First-principles data

RaSr₂Ca intermetallic (space group P4/mmm) by PBEsol with the coupling to phonons → Sommerfeld coefficient 10.15 mJ/(mol K²)
L21 ScPd₂Al by PBEsol with the coupling to phonons → Sommerfeld coefficient 6.97 mJ/(mol K²)
titanium molybdenum boride (TiMoB) (space group Cmcm) by PBEsol with the coupling to phonons → Sommerfeld coefficient 4.56 mJ/(mol K²)
zirconium cadmium nitride (Zr₃CdN) (space group Pm-3m) by PBEsol with the coupling to phonons → Sommerfeld coefficient 11.19 mJ/(mol K²)
D019 Ti₃In by PBEsol with the coupling to phonons → Sommerfeld coefficient 8.74 mJ/(mol K²)
CaAcTl₂ intermetallic (space group Fm-3m) by PBEsol with the coupling to phonons → Sommerfeld coefficient 14.09 mJ/(mol K²)
LaIrAsO (space group P4/nmm) by PBEsol with the coupling to phonons → Sommerfeld coefficient 4.19 mJ/(mol K²)
nickel gallium phosphide (Ni₅GaP) (space group P4/mmm) by PBEsol with the coupling to phonons → Sommerfeld coefficient 2.62 mJ/(mol K²)
Pd₅GaBi intermetallic (space group P4/mmm) by PBEsol with the coupling to phonons → Sommerfeld coefficient 4.22 mJ/(mol K²)
technetium palladium nitride (Tc₂Pd₄N) (space group P3m1) by PBEsol with the coupling to phonons → Sommerfeld coefficient 24.74 mJ/(mol K²)
Rh₃TlSn₂ intermetallic (space group P6/mmm) by PBEsol with the coupling to phonons → Sommerfeld coefficient 8.29 mJ/(mol K²)
ScPd₅Be₂ intermetallic (space group I4/mmm) by PBEsol with the coupling to phonons → Sommerfeld coefficient 7.00 mJ/(mol K²)
scandium lead nitride (Sc₃PbN) (space group Pm-3m) by PBEsol with the coupling to phonons → Sommerfeld coefficient 11.13 mJ/(mol K²)
Li₂AgPb intermetallic (space group Fm-3m) by PBEsol with the coupling to phonons → Sommerfeld coefficient 4.86 mJ/(mol K²)
Ba₅Tl₂In₃Pb intermetallic (space group P-6m2) by PBEsol with the coupling to phonons → Sommerfeld coefficient 16.98 mJ/(mol K²)
ZrMo₃Tc₄ intermetallic (space group Im-3m) by PBEsol with the coupling to phonons → Sommerfeld coefficient 30.75 mJ/(mol K²)